zinc-blende Sn0.5Ge0.5 by PBEsol -> shear modulus (Hill average) 30.38 GPa, Young's modulus (Hill average) 76.40 GPa, energy relative to the wurtzite structure -13.98 meV/atom, Poisson's ratio (Hill average) 0.257, Vickers hardness (empirical estimate) 4.588 GPa, longitudinal speed of sound in a polycrystal 4.088 km/s
NbHf2ScO8 (Cmm2, no. 35) by MACE-MPA-0 (machine-learned potential) -> shear modulus (Hill average) 92.01 GPa, Young's modulus (Hill average) 237.9 GPa, Poisson's ratio (Hill average) 0.293, longitudinal speed of sound in a polycrystal 6.761 km/s, transverse speed of sound in a polycrystal 3.657 km/s, elastic Debye temperature 523.2 K
CuTa (P4/mmm, no. 123) by PET-OMAD-S (machine-learned potential) -> shear modulus (Hill average) 64.03 GPa, Young's modulus (Hill average) 171.3 GPa, elastic constant C11 257.7 GPa, elastic constant C12 163.7 GPa, elastic constant C13 122.5 GPa, elastic constant C33 257.6 GPa
CuCoBC (Amm2, no. 38) by PET-OMat-S (machine-learned potential) -> shear modulus (Hill average) 59.75 GPa, Young's modulus (Hill average) 163.4 GPa, Poisson's ratio (Hill average) 0.367, longitudinal speed of sound in a polycrystal 6.263 km/s, transverse speed of sound in a polycrystal 2.870 km/s, elastic Debye temperature 475.3 K
CdAs2O6 (P-31m, no. 162), fixed MnAs2O6 cell by PET-OMat-S (machine-learned potential) -> shear modulus (Hill average) 73.27 GPa, Young's modulus (Hill average) 191.8 GPa, elastic constant C11 353.8 GPa, elastic constant C12 157.3 GPa, elastic constant C13 95.01 GPa, elastic constant C33 194.7 GPa
Pb2Cr3Mo3 (R32, no. 155) by PET-OMat-S (machine-learned potential) -> shear modulus (Hill average) 39.75 GPa, Young's modulus (Hill average) 107.1 GPa, elastic constant C11 165.4 GPa, elastic constant C12 113.0 GPa, elastic constant C13 78.66 GPa, elastic constant C33 182.7 GPa
beta-GaTe by PBE+D3(BJ) -> shear modulus (Hill average) 17.14 GPa, Young's modulus (Hill average) 42.32 GPa, elastic constant C11 72.51 GPa, elastic constant C12 19.28 GPa, elastic constant C13 9.64 GPa, elastic constant C33 34.95 GPa
LuNbO4 (P21) by MACE-MPA-0 (machine-learned potential) -> shear modulus (Hill average) 79.91 GPa, Young's modulus (Hill average) 208.7 GPa, Poisson's ratio (Hill average) 0.306, longitudinal speed of sound in a polycrystal 6.114 km/s, transverse speed of sound in a polycrystal 3.232 km/s, elastic Debye temperature 469.7 K
CaZn5O6 (P31m) by rigid-ion Morse (force field) -> shear modulus (Hill average) 31.06 GPa, Young's modulus (Hill average) 86.43 GPa, elastic constant C11 183.1 GPa, elastic constant C12 125.2 GPa, elastic constant C13 111.6 GPa, elastic constant C33 146.9 GPa
PdHgSi2 (Cmcm, no. 63) by PET-OMat-S (machine-learned potential) -> shear modulus (Hill average) 9.32 GPa, Young's modulus (Hill average) 27.00 GPa, Poisson's ratio (Hill average) 0.448, longitudinal speed of sound in a polycrystal 3.431 km/s, transverse speed of sound in a polycrystal 1.051 km/s, elastic Debye temperature 136.4 K
NbW2TiSi4 (Pmm2, no. 25) by SevenNet-l3i5 (machine-learned potential) -> shear modulus (Hill average) 55.37 GPa, Young's modulus (Hill average) 148.4 GPa, Poisson's ratio (Hill average) 0.340, longitudinal speed of sound in a polycrystal 5.158 km/s, transverse speed of sound in a polycrystal 2.540 km/s, elastic Debye temperature 344.2 K
In5GaP6 (P31m) by PET-OMat-S (machine-learned potential) -> shear modulus (Hill average) 33.93 GPa, Young's modulus (Hill average) 85.66 GPa, elastic constant C11 108.1 GPa, elastic constant C12 42.38 GPa, elastic constant C13 27.82 GPa, elastic constant C33 128.2 GPa
CsRbF2 (P4/mmm) by PBEsol -> shear modulus (Hill average) 12.81 GPa, Young's modulus (Hill average) 34.02 GPa, elastic constant C11 50.32 GPa, elastic constant C12 39.93 GPa, elastic constant C13 7.55 GPa
AgCo4Rh (P-6, no. 174) by MACE-MPA-0 (machine-learned potential) -> shear modulus (Hill average) 58.68 GPa, Young's modulus (Hill average) 156.1 GPa, elastic constant C11 228.2 GPa, elastic constant C12 116.3 GPa, elastic constant C13 102.5 GPa, elastic constant C33 282.7 GPa
MgGeN2 (P3m1, no. 156) by PET-OMat-S (machine-learned potential) -> shear modulus (Hill average) 71.12 GPa, Young's modulus (Hill average) 179.5 GPa, elastic constant C11 229.1 GPa, elastic constant C12 91.25 GPa, elastic constant C13 51.41 GPa, elastic constant C33 286.8 GPa
wurtzite CdTe (P63mc) by PBEsol -> shear modulus (Hill average) 13.80 GPa, Young's modulus (Hill average) 37.31 GPa, elastic constant C11 61.13 GPa, elastic constant C12 35.08 GPa, elastic constant C13 28.22 GPa [experimental value: CdTe (F-43m): shear modulus = 14.2 GPa, Young's modulus = 36.5 GPa]